{"compound": "MgNb2Ir3", "space_group": "P4/mmm, no. 123", "system": "(110) slab, 6.2 Å thick film", "method": "r2SCAN", "surface energy [J m⁻²]": 2.30}
{"compound": "ordered AgCl0.5Br0.5", "space_group": "Fmm2, no. 42", "system": "(100) slab, 5.6 Å thick film", "method": "N12-SX", "remark": "doubtful: it includes the strain energy of another functional's geometry", "surface energy [J m⁻²]": 0.10}